Simulation summary

amorphous SiO₂ grafted with 4.1 Si-CH₃ per nm², one impact of a neutral 25 eV Ar atom, normal incidence (polar angle 0°), aim point 0.1 Å from the centre of the widest inter-atomic gap at the top, impact parameters 1.83 Å to O 1.7 Å below the top and 1.53 Å to O 2.5 Å below the top, slab temperature 0 K by r2SCAN molecular dynamics (remark: not checked against measurements; one trajectory, not a mean; a learned potential made the glass) → final polar angle of the scattered Ar atom relative to the surface normal 25 degrees, change in flight direction of the Ar projectile on reflection 155 degrees
hydroxylated monoclinic HfO₂(-111) with 2.3 singly coordinated and 2.3 bridging OH groups per nm², one impact of a neutral 25 eV Ar atom, incident along the normal, aimed at a point 0.1 Å from the highest Hf atom, on a line that passes 1.78 Å from O 0.7 Å below the top and 0.10 Å from Hf 1.7 Å below the top, slab at 0 K by r2SCAN molecular dynamics (remark: not checked against measurements; one trajectory, not a mean) → final polar angle of the scattered Ar atom relative to the surface normal 11 degrees, change in flight direction of the Ar projectile on reflection 169 degrees